When K on Y's site in rhombohedral YOF (R-3m) is calculated with r²SCAN with HSE06 band edges (remark: the host's gap may be too narrow; the carriers probably lie mostly on the host's atoms), the transition level above valence band (+1/-1) is 1.26 eV, the transition level below conduction band (+1/-1) is 5.38 eV, the transition level above valence band (-1/-2) is 1.58 eV and the transition level below conduction band (-1/-2) is 5.06 eV.